- C on Si's site near the interface of SiO2 on 4H-SiC(1-100), 0.3 Å into the amorphous SiO2 from interface 1, at a site bonded to 1 C + 3 O: HSE (remark: one site in one model; shallow levels aren't counted; includes a wider rearrangement of the stack; involves a charge that breaks a bond of the interface's own) q(EF = E_VBM), 4H-SiC 0.00 e, lowest-formation-energy charge state at the 4H-SiC conduction band minimum -2 e